With the study of a defect (r²SCAN, against HSE06's band edges), we obtain for the O vacancy in Th$_{2}$TiO$_{6}$ [C2/c, no. 15] a defect formation energy at mid-gap under the most favorable growth conditions of 0.04 eV.
With r2SCAN, we obtain for an orthorhombic GeHoPd₂(100) slab [Pnma] a surface energy γ of 1.47 J/m².
Calculations on Hf$_{5}$Bi$_{2}$H$_{4}$ [I4/mmm, no. 139] with r2SCAN yield a bulk modulus B$_{0}$ of 41 GPa.
Calculations on Li7CuGa8S16 [P-4] with the study of doping limits (r²SCAN+rVV10, against HSE06's band edges) yield a p-type pinning energy relative to the VBM of 0.33 eV and an n-type doping limit below the conduction band minimum of 1.23 eV.